Computed values

1. SrRhSn<sub>2</sub> (Cmcm, No. 63): DFT (r2SCAN) E<sub>form</sub> -0.69 eV atom⁻¹
2. V6O7F5 (P1): r2SCAN+U E<sub>form</sub> -2.76 eV atom⁻¹